Calculated properties

- YTc2Si (Cmcm): r2SCAN+rVV10 ΔE$_f$ -0.6 eV atom⁻¹
- C$_{20}$H$_{56}$Br (C2): r2SCAN+rVV10 ΔE$_f$ -0.2 eV atom⁻¹
- Ca3YCoHf6Ti5O28 (P1): r2SCAN+rVV10 ΔE$_f$ -3.5 eV atom⁻¹
- NiPt$_4$S$_5$ (P4$_2$/mmc): DFT-r2SCAN ΔE$_f$ -0.5 eV atom⁻¹
- BiMg$_{30}$O$_{32}$ (P4/mmm): DFT-r2SCAN ΔE$_f$ -2.8 eV atom⁻¹
- Mn3CrO4 (Cmmm): r2SCAN+U ΔE$_f$ -1.9 eV atom⁻¹
- lithium stannate (Li$_2$SnO$_3$) (C2/m): r2SCAN+rVV10 ΔE$_f$ -2.1 eV atom⁻¹
- V$_3$O$_4$ (I4/mmm): DFT-r2SCAN ΔE$_f$ -2.5 eV atom⁻¹
- NaCuO2 (Amm2): r2SCAN+U ΔE$_f$ -1.1 eV atom⁻¹
- K$_4$MgP$_{14}$ (P-1): LAK ΔE$_f$ -0.5 eV atom⁻¹
- MoTeSe (R3m): optB88-vdW ΔE$_f$ -0.4 eV atom⁻¹
- K$_2$NiO$_2$ (I4/mmm): r2SCAN+U ΔE$_f$ -1.3 eV atom⁻¹
- monoclinic niobium ditelluride: r2SCAN+rVV10 ΔE$_f$ -0.5 eV atom⁻¹
- Pd$_3$CuZn$_5$ (C2/m), without spin polarization: DFT-r2SCAN ΔE$_f$ -0.4 eV atom⁻¹
- HfTaSbTeO10 (Imm2), no spin: DFT-HSE06 ΔE$_f$ -2.0 eV atom⁻¹
- Rb2ZnBr4 (Pnma): r2SCAN+rVV10 ΔE$_f$ -1.6 eV atom⁻¹
- LaCoSb$_2$ (P4/nmm): DFT (LDA) ΔE$_f$ -0.7 eV atom⁻¹
- LiIn2GeSb (I212121), no spin: DFT-r2SCAN ΔE$_f$ -0.3 eV atom⁻¹
- ordered Ga$_{0.5}$Al$_{0.5}$Ge$_{0.5}$Si$_{0.5}$As (Pmn2$_1$): DFT-r2SCAN ΔE$_f$ -0.3 eV atom⁻¹